DFT results

Se-site N in free-standing 1T-SnSe2 single layer was studied in dielectric-dependent range-separated hybrid r²SCAN, where its most positive thermodynamically stable charge equals 1 e and its most negative thermodynamically stable charge equals -1 e.

A Sc atom occupying a Zr lattice site (Sc_Zr) in t-zirconia was studied in HSE06 hybrid DFT (remark: not checked against measurements), where its highest stable defect charge state equals 1 e and its minimum stable charge q_min equals -1 e.

Interstitial C (C_i) in beta-gallium oxide (space group #12) was studied in HSE06 hybrid DFT (remark: a further charge may be stable; a lower state may be missing; this method missed its lab check), where its highest stable defect charge state equals 4 e and its minimum stable charge q_min equals 0.00 e.

Within r²SCAN with HSE06 band edges, an As atom occupying an O lattice site (As_O) in monoclinic HfZrO4 (HZO) (space group #4) (chemically ordered alloy, host site 2a with 2 Zr/1 Hf/1 O coordination, d_avg = 2.21 Å) (remark: this method missed its lab check) is found to have a highest stable defect charge state of 7 e and a minimum stable charge q_min of -1 e.